Simulation summary

## P vacancy near the pseudomorphic In0.5Ga0.5As/InP(001) interface, distance from interface 1 into the InP: 2.3 Å
DFT-r2SCAN results
remark: one site in one model; shallow levels aren't counted
stable charge from the valence band maximum to the conduction band minimum of In0.5Ga0.5As: 1 e